Calculated properties

r2SCAN+rVV10 gives a Pca2_1 ZrO2 (110) slab in vacuum (8 cation layers) (2 by 1 cell, nothing adsorbed on either side, c is the polar direction) (remark: not checked against measurements) a surface energy (mean of both faces) of 1.89 J/m², a relative energy with the bulk monoclinic (P21/c) phase set to zero of 581.3 meV per cation, a ΔE_bulk of the parent phase relative to the m-phase (P21/c) of 34.8 meV per cation and an absolute difference in E_vac between the top and bottom surfaces of 0.00 eV.
r2SCAN on r2SCAN+rVV10 geometries gives a vacuum-separated HfO2 (001) slab containing 12 cation planes and constructed from the tetragonal structure (space group P42/nmc) (orientation given in the axes of a 3.6 × 3.6 × 5.2 Å cell, both faces clean) (remark: not checked against measurements) a surface energy (mean of both faces) of 1.48 J/m², a relative energy with the bulk monoclinic (P21/c) phase set to zero of 343.8 meV per cation, a ΔE_bulk of the parent phase relative to the m-phase (P21/c) of 147.5 meV per cation and an absolute difference in E_vac between the top and bottom surfaces of 0.00 eV.
PBEsol on r2SCAN+rVV10 geometries predicts that a free-standing (010) film of 5 cation layers cut from antipolar orthorhombic (Pbca) Hf0.5Zr0.5O2 (indexed on a 10.0 × 5.2 × 5.1 Å cell, Hf and Zr in alternate planes, bare) (remark: not checked against measurements) has a surface energy (mean of both faces) of 1.69 J/m², a relative energy with the bulk monoclinic (P21/c) phase set to zero of 577.4 meV per cation, a ΔE_bulk of the parent phase relative to the m-phase (P21/c) of 40.9 meV per cation and an absolute difference in E_vac between the top and bottom surfaces of 0.80 eV.